GGA-PBEsol predicts that triclinic In4S4TeSe [P1] (remark: doubtful: it includes the strain energy of another functional's geometry) has an enthalpy of mixing ΔH_mix from the C2 end members In2S2Se and In2S2Te of 1.809 meV per atom.